DFT results

clean (10-10)-oriented AlN surface, C atom (in C2H6N; bonded to 3 H and N; one of 2 alike) of the adsorbed product of the step SiMe3(NMe2) → SiMe3* + NMe2*, 1.08 nm⁻² coverage by HSE06 ΔSCF on r²SCAN+rVV10 geometries (remark: its lab check passed, but had no case like this; the product may have lower forms) => carbon 1s ionisation energy referred to the adsorbate-free surface's vacuum level after calibration against a single measured line 289.96 eV
yttrium substituted for hafnium at the head-to-tail 90° domain wall on the (011) plane of HfO2 (space group Pca2_1), b↔c twin, twin operation (a,c,b), charge state -1, defect at (0.5, 0.5, 0) in the nonpolar parent cell, wall area 74 Å² per defect, O atoms remain in their cation tetrahedra during wall motion by r²SCAN on r²SCAN+rVV10 geometries (remark: not checked against measurements) => ΔE‡ for motion of the undefected domain wall, same area of wall 0.064 eV
polar orthorhombic (Pca21) Hf0.5Zr0.5O2 with Ho on 6.25% of the cation sites and compensating vacancies on 1.56% of the O sites, zero stress, one Hf15Zr15Ho2O63 special quasirandom structure (SQS) by PBEsol => average low-frequency dielectric constant at constant strain 24.1, static dielectric constant along the long a axis at fixed strain 21.0, static dielectric tensor component ε22 at constant strain 25.9, static relative permittivity εr along the polar c-axis at constant strain 25.5
second saddle point on the path by which F⁻ cleaves the Si–Ge bond of the SiGe model compound SiH(GeH3)(OH)-GeH3 in water, 3 further explicit waters, etchant at 1 mol/L, associative path; at this point: Si-Ge breaks by ωB97M-V/SMD//B3LYP-D4 => Si(central)–Ge(leaving) Wiberg index 0.31, IAO charge on the central Si atom 1.20 e, IAO atomic charge on the departing Ge atom -0.27 e
hexagonal GaN [P6_3mc], slip on (10-10) with slip vector [0001], interlayer distance across the slip plane: 1.84 Å by PBEsol on r²SCAN geometries (remark: not checked against measurements; a relaxation didn't converge; the crystal came apart on this path, so it's no barrier to slip) => γus (normal relaxation only) 4166 mJ/m²
CCHCHCCHC adsorbate on Rh(111) by optB88-vdW//rev-vdW-DF2 (remark: the same calculation in rev-vdW-DF2 missed its lab check) => ΔEf [CH4(g)/H2(g) reference] 6.37 eV
amorphous In-Zn mixed oxide with a molar In-to-Zn ratio of 1:1, interstitial H (charge 0; as H on metal; nearest metals Zn at 1.7 Å, Zn at 1.8 Å, In at 3.0 Å, In at 3.1 Å and Zn at 3.2 Å) by LAK on r²SCAN geometries (remark: not checked against measurements; a learned potential made the glass; the structure isn't a minimum in HSE06; this form is never the stable one in HSE06) => standard deviation of the complete electron paramagnetic resonance line shape from hyperfine coupling to indium, gallium and hydrogen nuclei 15.3 mT, standard deviation of the full EPR spectrum due to In, Ga and H hyperfine splittings excluding the largest-contributing nucleus 9.4 mT, PR_spin (fraction of cell, ≈160 atoms) 0.051
reaction iPr-dad* → CH3CH(CH2)NCHCHNCH(CH3)CH3* + H* on Ni-terminated δ-Ni2Si(100) (axes b < a < c), iPr-dad: 1,4-diisopropyl-1,4-diazabutadiene by harmonic transition-state theory on optB88-vdW//rev-vdW-DF2 (remark: the same calculation in rev-vdW-DF2 missed its lab check on barriers) => log10 kf(200 °C) in s⁻¹ 1.2, log10 kf(300 °C) in s⁻¹ 3.1, log10 kf(400 °C) in s⁻¹ 4.5, log10 of the backward rate constant in site⁻¹ s⁻¹ at 300 °C and unit coverages 8.4, reactive sticking coefficient at 300 °C (log10) 0.0